First-principles data

- ZrC (Fm-3m), B trapped at a vacancy of Zr: r2SCAN meta-GGA (remark: not checked against measurements; the lone vacancy reconstructs, with host C displaced off the lattice sites) log10 of the vacancies per host atom needed to trap half of the B (100 °C) -54.9, log10 of the vacancies per host atom needed to trap half of the B (400 °C) -30.6, log10 of the vacancies per host atom needed to trap half of the B (800 °C) -19.4
- Ta₂AlC (#194), B bound to the C vacancy: r2SCAN+rVV10 on rescaled r2SCAN geometries (remark: not checked against measurements; the lowest interstitial has a host atom off its site, which may take a high barrier to reach; in the undisturbed crystal it would dissolve less, bind to vacancies more strongly and perhaps move faster) log10 of the vacancies per host atom needed to trap half of the B (100 °C) -40.9, log10 of the vacancies per host atom needed to trap half of the B (400 °C) -22.6, log10 of the vacancies per host atom needed to trap half of the B (800 °C) -14.1